First-principles data

Mg (0001)/WS2 (0001); r2SCAN+rVV10 (remark: this method failed a lab check: work of separation); work of separation 0.533 J/m²
Li (100)/TaRu (110), coincidence cell 4; r2SCAN+rVV10; work of separation 2.30 J/m²; shortest distance across 2.73 Å; contact potential -1.57 eV
Hf (10-11)/BeTe (110); r2SCAN+rVV10 (remark: this method failed a lab check: work of separation); work of separation 1.86 J/m²
YSe (100)/Th2N2Te (102); r2SCAN+rVV10 (remark: this method failed a lab check: work of separation); work of separation 1.01 J/m²
V2B3 (010)/TiO (20-1); r2SCAN+rVV10; work of separation 5.78 J/m²; shortest distance across 2.01 Å; contact potential 1.46 eV
BiSe2 (10-1)/BaAl2Te4 (100); r2SCAN+rVV10; work of separation 0.323 J/m²; shortest distance across 3.19 Å; interface dipole 0.240 eV
Ag2F (10-10)/ZnAl2Se4 (100); r2SCAN+rVV10 (remark: this method failed a lab check: work of separation); work of separation 0.445 J/m²
NiB (111)/Cu (100), coincidence cell 3; r2SCAN+rVV10; work of separation 3.53 J/m²; shortest distance across 1.98 Å; contact potential 0.792 eV
Cmcm V2B3(111) on P-3m1 SnSe2(0001); r2SCAN+rVV10 (remark: this method failed a lab check: work of separation); work of separation 1.99 J/m²
Ti3SiC2 (0001)/BaPdS2 (110); r2SCAN+rVV10 (remark: this method failed a lab check: work of separation); work of separation 3.71 J/m²
Na (100)/ThP (100); r2SCAN+rVV10; work of separation 0.760 J/m²; shortest distance across 2.79 Å; contact potential -0.274 eV
hexagonal MoTe2 (0001)/SrAl4O7 (100); r2SCAN+rVV10; work of separation 0.320 J/m²; shortest distance across 3.16 Å; interface dipole 0.322 eV
W (110) on top of CaO (110) (rock salt structure); r2SCAN+rVV10 (remark: this method failed a lab check: a work of adhesion's change between two substrates); work of separation 1.62 J/m²; work of adhesion (at most twice the metal's surface energy) 1.62 J/m²; contact angle 126 degrees
Y2GeO5 (110)/t-HfO2 (001); r2SCAN+rVV10; work of separation 1.84 J/m²; shortest distance across 1.76 Å; interface dipole -0.762 eV
Mo (110)/Hf5Si3 (10-10); r2SCAN+rVV10; work of separation 5.26 J/m²; shortest distance across 2.46 Å; contact potential 0.153 eV
R-3m NaYS2(0001) on F-43m GaAs(111)B, fit 2; r2SCAN+rVV10; work of separation 0.799 J/m²; shortest distance across 2.29 Å; interface dipole -2.71 eV
TiN (001) on top of SrF2 (111) (fluorite structure); r2SCAN+rVV10 (remark: this method failed a lab check: a work of adhesion's change between two substrates); work of separation 0.480 J/m²; work of adhesion (at most twice the metal's surface energy) 0.482 J/m²; contact angle 137 degrees
W5Si3 (100)/Cr3Si (100); r2SCAN+rVV10; work of separation 4.40 J/m²; shortest distance across 2.36 Å; contact potential 0.288 eV
hexagonal MoS2 (0001)/LiI (100), coincidence cell 2; r2SCAN+rVV10; work of separation 0.231 J/m²; shortest distance across 3.63 Å; interface dipole 0.193 eV
F-43m GaN(110) on P-4m2 InGaP2(112) [zincblende (110)]; r2SCAN+rVV10; work of separation 1.49 J/m²; shortest distance across 1.78 Å; interface dipole -0.395 eV
RuP2 (001)/CuGaS2 (101); r2SCAN+rVV10; work of separation 1.51 J/m²; shortest distance across 2.26 Å; interface dipole 0.0844 eV
AlAs (110)/B (11-20); r2SCAN+rVV10; work of separation 1.55 J/m²; shortest distance across 2.02 Å; interface dipole 0.512 eV
P-3m1 TiS2(0001) on I4/mcm TlSe(110); r2SCAN+rVV10; work of separation 0.323 J/m²; shortest distance across 3.21 Å; interface dipole 1.36 eV
ZrC (100)/RuO2 (100); r2SCAN+rVV10; work of separation 1.89 J/m²; shortest distance across 1.42 Å; contact potential -1.66 eV